Simulation summary

r2SCAN predicts that intermetallic TiTa3 in C2/m, monoclinic has a shear modulus of elasticity of 46 GPa and a modulus of elasticity of 128 GPa.
r2SCAN gives Mg2TiO3 in R-3m a density ρ of 4.29 g/cc, a signed distance to the hull of all other phases (positive above) of 47 meV per atom and a cohesive energy of the solid of 5.64 eV/atom.
Boltzmann equation in r2SCAN+rVV10, with S's mass set to 79 predicts that ReSeS in P-1, triclinic (temperature: 300, mass of: S, mass: 79.0) has a coherence fraction κ_C/(κ_P + κ_C) at 300 K from r2SCAN BTE calculations with one element's mass modified of 0.00 %, a Γ_4ph/Γ_total of heat-carrying phonons at 300 K (r2SCAN, BTE, mass of one element changed) of 2.0 %, a κ-weighted median phonon MFP at 300 K with mass substitution on one element (Boltzmann transport, r2SCAN meta-GGA) of 132.8 nm, a lattice thermal conductivity along the a axis at 300 K from the Boltzmann transport equation in r2SCAN with the atomic mass of one element changed of 38.31 W/(m K), a r2SCAN lattice thermal conductivity κ_lat in the b direction at 300 K from the Boltzmann transport equation with one element's mass altered of 32.39 W/(m K) and a lattice thermal conductivity along the c axis at 300 K (BTE, r2SCAN, one element's mass modified) of 4.98 W/(m K).
HSE06+D3 gives tantalum tungsten rhenium sulfide (TaW2ReS8) in Cmcm, orthorhombic a V/N of 16.9 A^3/atom.
r2SCAN predicts that intermetallic PdBe2 in P6_3/mmc, hexagonal has a density ρ of 6.91 g/cc, a signed distance to the hull of all other phases (positive above) of 37 meV per atom, a cohesive energy of the solid of 4.31 eV/atom and a N(E_F) of 0.30 per eV per atom.
Boltzmann equation in r2SCAN+rVV10 predicts that Ag3AuIn2Ga2Te8 in P-4, tetragonal (temperature: 300) has a lattice thermal conductivity (κ_xx + κ_yy + κ_zz)/3 at 300 K (r2SCAN, BTE) of 0.51 W/(m K), a minimum principal component of κ_ph(300 K) from the BTE at the r²SCAN level of 0.42 W/(m K), a max-to-min anisotropy ratio of the phonon thermal conductivity at 300 K from r²SCAN BTE calculations of 1.31 and an average relative linewidth ⟨Γ/ω⟩ at 300 K from the r2SCAN phonon Boltzmann equation of 6.30 %.
r2SCAN gives the (011) surface plane of Pb4Sn2TaAsO13 in Pmn2_1, orthorhombic (remark: may be polar) a γ_surf of 0.80 J m⁻².
G0W0 with spin-orbit coupling gives Sr2TeF2 in I4/mmm, tetragonal a calculated electronic band gap of 4.13 eV.
r2SCAN gives LiSrPO4 in P6_3, hexagonal (remark: without LO-TO splitting) a top zone-centre optical mode of 1101 cm-1.
r2SCAN predicts that potassium magnesium antimonide (K2MgSb) in P4/nmm, tetragonal has an E_f of -0.55 eV/atom.
r2SCAN gives Cs3KHf2O6 in P-1 a shear modulus of elasticity of 21 GPa and a modulus of elasticity of 54 GPa.
r2SCAN predicts that the (101) surface of BeB2S4 in P42/m has an ionization potential (IP) of 6.81 eV.